{"formula": "HfC", "sg": "Fm-3m", "case": "Pt migration by the vacancy mechanism, on C's site, paired with a vacancy of C", "xc": "optB86b-vdW on r²SCAN geometries", "remark": "not checked against measurements", "E_b(solute–vacancy), with E_b > 0 for attraction [eV]": 0.23}
{"formula": "TiRu", "sg": "Pm-3m", "case": "vacancy-mediated Zn diffusion, substituting for Ru, as a complex with a vacant Ru site", "xc": "RPBE on r²SCAN geometries", "remark": "not checked against measurements", "E_b(solute–vacancy), with E_b > 0 for attraction [eV]": 0.03}